DFT results

Calculations on a slab model of the tetragonal ZrO2 (112) surface (P42/nmc, free-standing, 8 cation layers) (top and bottom surfaces each with 2 H2O added per 37 Å², Miller indices of the 3.6 × 3.6 × 5.2 Å cell) with PBEsol on r2SCAN+rVV10 geometries (remark: not checked against measurements) yield a bulk energy difference ΔE, parent phase minus monoclinic (P21/c) phase of 78.7 meV per cation.

With PBEsol on r2SCAN+rVV10 geometries, we obtain for a polar o-phase (Pca21) Hf0.5Zr0.5O2 (100) film with 3 layers of metal ions and vacuum on both sides (adsorbate-free, polar axis c, Hf and Zr ordered in alternate layers, +/− faces defined by the as-cleaved polarization) (remark: not checked against measurements) a bulk energy difference ΔE, parent phase minus monoclinic (P21/c) phase of 55.2 meV per cation.

With one-shot HSE06 on r2SCAN+rVV10 orbitals and geometries, we obtain for a free-standing (111) film of 5 cation layers cut from non-polar orthorhombic (Pbcn) HfO2 (indexed on a 4.9 × 5.7 × 5.2 Å cell, with 2 × (O replaced by NH) on each face per 48 Å² cell) (remark: not checked against measurements) a bulk energy difference ΔE, parent phase minus monoclinic (P21/c) phase of 65.4 meV per cation.